1. an O vacancy near the interface of amorphous Y2O3 on amorphous SiO2, 5.6 Å into the amorphous SiO2 from interface 1, at a site bonded to 2 Si: HSE06 (remark: one site in one model; a metastable level; includes a wider rearrangement of the stack; this method missed its lab check; includes rebonding) ε_vert(+1→0) − E_VBM(a-Y2O3) 5.29 eV, lattice relaxation energy following the vertical +1 → 0 transition 4.63 eV, ΔQ (+1/0) 13.8 amu^½ Å